1. Zr2HfCN2 (I4/mmm): DFT (PBEsol) density of states within about 0.2 eV of the Fermi level 0.255 states/eV per atom, shear modulus (Hill average) 184.3 GPa, Young's modulus (Hill average) 448.8 GPa, elastic constant C11 504.6 GPa, elastic constant C12 185.4 GPa, elastic constant C13 109.0 GPa
2. NiTi<sub>2</sub> intermetallic (No. 164): DFT (PBEsol) density of states within about 0.2 eV of the Fermi level 1.088 states/eV per atom, mean Fermi velocity 3.114 10⁵ m/s